First-principles data

With r²SCAN, we obtain for La₃PtAl₃Ge₂ (P-62m, No. 189) (remark: metallic, and in good metals electrons carry most of the heat) a bulk over shear modulus of 3.58, a longitudinal sound speed of 3.93 km/s, a transverse sound speed of 1.77 km/s, a mean sound speed of 2.00 km/s, a Debye temperature of 210 K and a minimum lattice thermal conductivity of 0.52 W/(m K).
With r²SCAN, we obtain for Nb₃CrRu₂ (P4/mmm, No. 123) a net moment of 0.00 μB per atom.
With r²SCAN+rVV10, we obtain for BaSrRh₂Si₂ (P4mm, No. 99) a wavelength (dip in reflectance) of 440 nm and a reflectance (dip in reflectance) of 29 %.
Calculations on RbLiSrI4 (P21/m) with r²SCAN+rVV10 yield a nearest neighbours (Li–I) of 2.67 Å, a nearest neighbours (Sr–I) of 3.26 Å and a nearest neighbours (Rb–I) of 3.52 Å.